Calculated properties

[r²SCAN] NiCo2AsTe2 (Cmcm, No. 63): K_0 = 33 GPa
[r2SCAN+rVV10] potassium-intercalated graphite (KC8): K_0 = 113 GPa
[r2SCAN+rVV10] K8Sr8PbSn7HCl38F (P1): K_0 = 28 GPa
[r²SCAN] Pt3Te8 (R-3, No. 148): K_0 = 53 GPa
[r2SCAN+rVV10] Sc3Zr6GaGe7Te (Pmmn, No. 59): K_0 = 96 GPa
[r2SCAN+rVV10] Sn2O3 (Iba2, No. 45): K_0 = 41 GPa
[r²SCAN] cubic perovskite SrCrO3: K_0 = 194 GPa [measured: bulk modulus 178 GPa (perovskite, 298 K, high-pressure x-ray diffraction)]
[r²SCAN] SrGe4O9 (P321, No. 150): K_0 = 100 GPa
[r²SCAN] SrHgS2 (Pnma, No. 62): K_0 = 33 GPa
[r²SCAN] KFe10Ge4As (P4/m, No. 83): K_0 = 94 GPa
[r²SCAN] Zr6C2N (C2/m): K_0 = 131 GPa
[r²SCAN] Co7Ge (C2/m): K_0 = 195 GPa